adsorbate-free Mo(110), surface Mo atom (bonded to 10 Mo, and to 2 C of the adsorbate; level with the adsorbate-free surface's top heavy atom; one of 3 alike) beside intact adsorbed benzaldehyde, at a coverage of 0.89/nm² by PBEsol ΔSCF on r2SCAN+rVV10 geometries (remark: its lab check passed, but had no case like this) => Mo 3d5/2 BE (vs. EF, one-point calibration to experiment) 227.81 eV, EB(Mo 3d5/2) − EB(substrate Mo 3d5/2) -0.09 eV
gaseous ZnEt2(SMe2), name: (dimethyl sulfide)diethylzinc by ωB97M-V//ωB97X-D3(BJ) (remark: not checked against measurements) => vertical ionisation energy (VIE) 8.12 eV, adiabatic ionization energy (AIE) 7.23 eV
H_i defect in amorphous In-Ga oxide, cation ratio In:Ga = 1:5, q = -1, H–Ga = 1.53 Å, nearest O at 2.38 Å from H by DFT-r2SCAN (remark: a learned potential made the glass; this method's wavenumbers just missed their lab check) => highest H vibrational frequency in the harmonic approximation 2076 cm⁻¹, Bader atomic charge of H -0.35 e
B_Si near the a-SiO2/a-InGaZnO4 interface (model 2), 3.0 Å deep in a-SiO2, measured from interface 1 by TASK (remark: one site in one model; includes a wider rearrangement of the stack; the same calculation in HSE06 missed its lab check) => Fermi level above the amorphous InGaZnO4 VBM at which charge states 0 and -1 have equal formation energy 0.14 eV